bare TiN(100), MoO2Cl2 adsorbed on a full inhibitor layer of benzaldehyde (bound by benzaldehyde → benzaldehyde*; 2.2 per nm²), less one molecule per cell,, 1.78 nm² cell, gas at 10 Pa by transition-state theory on optB88-vdW//r2SCAN+rVV10 (remark: not checked against measurements; with estimated vibrations) => log₁₀ of the equilibrium fractional surface coverage of the undissociated molecule at 400 °C, reactions excluded 0.0
amorphous HfO2 surface with 6.7 F atoms per nm², reaction Ru(dmbd)(CO)3 → Ru(dmbd)(CO)2* + CO (Ru(dmbd)(CO)3 = tricarbonyl(2,3-dimethylbutadiene)ruthenium), surface cell area 1.19 nm², p = 10 Pa by transition-state theory on optB88-vdW//r2SCAN+rVV10 (remark: not checked against measurements; one patch of a glass that a learned potential made; the slab has a lower form) => EA (Arrhenius) for volatile product desorption at 250 °C 0.45 eV, log10 k in s⁻¹ for the product desorption step at 250 °C 11.4
clean (110) surface of tungsten, reaction [C3H2N2]H* + Hf(NMe2)4 → [C3H2N2]Hf(NMe2)3* + HNMe2 (Hf(NMe2)4 = tetrakis(dimethylamido)hafnium) at a full inhibitor layer of imidazole (bound by imidazole → C3H3N2* + ½ H2; 6.1 per nm²), less one molecule per cell,, surface cell area 1.48 nm², p = 10 Pa by transition-state theory on r2SCAN+rVV10 (remark: not checked against measurements; with estimated vibrations) => log10(net TOF / s⁻¹) at 150 °C, without competing reactions -7.2, log10(net TOF / s⁻¹) at 250 °C, without competing reactions -7.1, log10(net TOF / s⁻¹) at 350 °C, without competing reactions -7.0
disordered RuO2 layer on Ru(0001), with 3.8 OH per nm² (a model of ruthenium's native oxide), reaction Ru(chd)(CO)3 → Ru(CO)3* + chd* (Ru(chd)(CO)3 = tricarbonyl(1,3-cyclohexadiene)ruthenium), 1.57 nm² cell by rev-vdW-DF2//r2SCAN+rVV10 (remark: not checked against measurements; its electronic state is in doubt; one patch of a glass that a learned potential made) => reaction energy to the adsorbed products, relative to the separated reactants -0.48 eV
clean (0001) surface of cobalt, reaction Ru(acac)3 → Ru(acac)2* + acac* (Ru(acac)3 = tris(acetylacetonato)ruthenium), surface cell area 1.47 nm², p = 10 Pa by transition-state theory on r2SCAN+rVV10 (remark: this method missed its lab check on sticking probabilities; from a constrained structure, not a true saddle; with estimated vibrations) => log10 of the rate constant of the reverse reaction in s⁻¹ at 250 °C 3.5
hydroxylated monoclinic ZrO2(-111), with 4.5 bridging OH per nm², reaction Zr(NMe2)4 → Zr(NMe2)3* + NMe2* (Zr(NMe2)4 = tetrakis(dimethylamido)zirconium) at a full inhibitor layer of aniline (bound by aniline + OH* → C6H6N* + H2O; 2.3 per nm²), less one molecule per cell,, 1.33 nm² cell by r2SCAN+rVV10 (remark: not checked against measurements; other bonds change too) => reaction energy to the adsorbed products, relative to the separated reactants -2.53 eV
clean (0001) surface of ruthenium, H2 adsorbed on a full inhibitor layer of CF3COOH (bound by CF3COOH → C2O2F3* + ½ H2; 6.3 per nm²), supercell area of 1.57 nm² by r2SCAN+rVV10 => shortest distance from the molecule's H to the surface's Ru 1.78 Å, maximum H–H bond extension Δr/r0 in the molecule on adsorption 14 %, Q_Bader(adsorbate) 0.04 e
model SiOCH: methylated a-SiO2, 2.8 Si-CH3 nm⁻², 1.4 OH nm⁻², reaction O-[C3H9Si]* + Cu(dmap)2 → O-Cu(dmap)* + [C3H9Si]dmap (Cu(dmap)2 = bis(1-dimethylamino-2-propoxo)copper) at a full inhibitor layer of (dimethylamino)trimethylsilane (bound by SiMe3(NMe2) + H* → SiC3H9* + C2H7N; 0.7 per nm²), surface cell area 1.45 nm², p = 10 Pa by transition-state theory on rev-vdW-DF2//r2SCAN+rVV10 (remark: not checked against measurements; one patch of a glass that a learned potential made; the slab may have a lower form; with estimated vibrations) => log k (base 10, k in s⁻¹) for the surface reaction from the adsorbed state at 250 °C -2.1
bare noncrystalline Al2O3, reaction Ru(tmm)(CO)3 → RuC7H6O3* (in which its C bonds to the surface's O; Ru(tmm)(CO)3 = tricarbonyl(trimethylenemethane)ruthenium), supercell area of 1.11 nm² by ωB97M-V//r2SCAN+rVV10 (remark: r2SCAN+rVV10 missed its lab check on barriers; one patch of a glass that a learned potential made) => transition-state energy relative to the separated reactants -0.68 eV
amorphous Si3N4 with 4.3 × 10¹⁴ F/cm² and 4.3 × 10¹⁴ NH/cm², tetrakis(tert-butoxo)hafnium adsorbed, supercell area of 1.16 nm² by r2SCAN+rVV10 (remark: crowded by its periodic images; one patch of a glass that a learned potential made; the slab has a lower form) => adsorption-induced change in cell dipole moment, positive with the positive end outward 0.45 e Å, ZPE correction to the adsorption energy 0.07 eV, harmonic ΔS of adsorption at 250 °C and 1 bar -246 J/(mol K)
wurtzite-type CoO(0001) surface with a bridging OH coverage of 5.7 nm⁻² (model of the native oxide of Co), reaction O-H* + HfCp(NMe2)3 → O-Hf(C5H5)(NMe2)2* + HNMe2 (HfCp(NMe2)3 = (cyclopentadienyl)tris(dimethylamido)hafnium), surface cell area 1.40 nm², p = 10 Pa by transition-state theory on optB88-vdW//r2SCAN+rVV10 (remark: not checked against measurements; an upper limit; this method nearly closes the oxide's gap) => EA (Arrhenius) for volatile product desorption at 250 °C 0.50 eV, log10 k in s⁻¹ for the product desorption step at 250 °C 11.7
clean (111) surface of copper, inhibitor layer of isopropanol (bound by iPrOH → C3H7O* + ½ H2), supercell area of 1.48 nm² by rev-vdW-DF2//r2SCAN+rVV10 (remark: r2SCAN+rVV10 missed its lab check on layers' densities and losses) => stepwise reaction energy per added molecule for a coverage increase from 0 to 0.7 molecules/nm² -0.41 eV
bare Mo(110), reaction [C4H9S]* + Si(OH)(OtBu)3 → OH* + [C4H9S]Si(OtBu)3 (Si(OH)(OtBu)3 = tris(tert-butoxy)(hydroxy)silane) at a full inhibitor layer of butanethiol (bound by BuSH → C4H9S* + ½ H2; 5.9 per nm²), less one molecule per cell,, 1.54 nm² cell by optB88-vdW//r2SCAN+rVV10 (remark: not checked against measurements; a surface atom is drawn up, over an unknown barrier; from a constrained structure, not a true saddle) => transition-state energy relative to the separated reactants 6.54 eV, Ea from the adsorbed state 7.58 eV
Cu(100), with half a layer of Cl in fourfold hollows (c(2×2)) versus amorphous HfO2 with 6.7 OH per nm², initial uptake of MoO2Cl2 with no inhibitor, p_precursor = 10 Pa by transition-state theory on rev-vdW-DF2//r2SCAN+rVV10 (no better than guessing on published processes) (remark: this method missed its lab check on sticking probabilities; first steps on ideal surfaces, not a film's selectivity; one patch of a glass that a learned potential made; the limits are for a further step that takes 1 s or no time; this approach missed its lab check on selectivity; uptake on Cl-covered Cu is rough) => lower bound on log10[r(Cl/Cu)/r(HfO2)] at 250 °C -22.3, lower bound on log10[r(Cl/Cu)/r(HfO2)] at 400 °C -20.9, lower bound on log10[r(Cl/Cu)/r(HfO2)] at 550 °C -19.6, upper limit of the decimal logarithm of the uptake rate on Cu covered with Cl relative to that on HfO2 at 250 °C -10.8, upper limit of the decimal logarithm of the uptake rate on Cu covered with Cl relative to that on HfO2 at 400 °C -9.4, upper limit of the decimal logarithm of the uptake rate on Cu covered with Cl relative to that on HfO2 at 550 °C -8.1
Si(110):H with one Si–H bond per top-layer atom, reaction Si-H* + GeCl4 → Si-GeCl3* + HCl, supercell area of 1.25 nm² by r2SCAN+rVV10 (remark: this method missed its lab check on barriers) => Ea from the adsorbed state 2.36 eV, transition-state energy relative to the separated reactants 2.04 eV
4H-SiC(0001) slab with every top-layer silicon atom terminated by one hydrogen atom, reaction Ru(dmbd)(CO)3 → Ru(dmbd)(CO)2* + CO (Ru(dmbd)(CO)3 = tricarbonyl(2,3-dimethylbutadiene)ruthenium), supercell area of 0.98 nm² by rev-vdW-DF2//r2SCAN+rVV10 (remark: r2SCAN+rVV10 missed its lab check on barriers; on the hexagonally stacked one of this polytype's two terraces) => Ea from the adsorbed state 1.73 eV, transition-state energy relative to the separated reactants 1.31 eV
(2×1)-reconstructed Si(100) with each dimer atom capped by a single Cl compared with amorphous SiO2 bearing 4.1 OH/nm², initial uptake of (1-ethyl-1,4-cyclohexadiene)(ethylbenzene)ruthenium with no inhibitor, p_precursor = 10 Pa by transition-state theory on HSE06-D3(BJ)//r2SCAN+rVV10 (no better than guessing on published processes) (remark: r2SCAN+rVV10 missed its lab check on sticking probabilities; first steps on ideal surfaces, not a film's selectivity; one patch of a glass that a learned potential made; the limits are for a further step that takes 1 s or no time; the reference surface relaxed to a lower form; the slab has a lower form; this approach missed its lab check on selectivity; uptake on Cl-terminated Si may be too low; uptake on SiO2 is rough) => lower limit of log₁₀[r_uptake(Cl-terminated Si)/r_uptake(SiO2)] at 150 °C -16.9, upper bound on log10 of the ratio of the uptake rate on Cl-terminated Si to that on SiO2 at 350 °C -3.9
bare Rh(111), reaction MoO2Cl2 → MoO2Cl* + Cl* at a full inhibitor layer of butanethiol (bound by BuSH → C4H9S* + ½ H2; 7.0 per nm²), less one molecule per cell,, 0.99 nm² cell, gas at 10 Pa by transition-state theory on rev-vdW-DF2//r2SCAN+rVV10 (remark: not checked against measurements; its electronic state is in doubt; r2SCAN+rVV10's magnetism here may be an artefact; the reference layer relaxed to a lower form; with estimated vibrations) => log k (base 10, k in s⁻¹) for the surface reaction from the adsorbed state at 400 °C -1.5
θ-TaN(0001), with a full layer of NH in the places of the next N, bis(ethylcyclopentadienyl)ruthenium adsorbed, 0.89 nm² cell by r2SCAN+rVV10 (remark: a structure isn't fully relaxed; crowded by its periodic images) => adsorption-induced change in cell dipole moment, positive with the positive end outward 0.00 e Å, adsorption-induced work function change 0.02 eV, ZPE correction to the adsorption energy 0.01 eV, harmonic ΔS of adsorption at 250 °C and 1 bar -185 J/(mol K)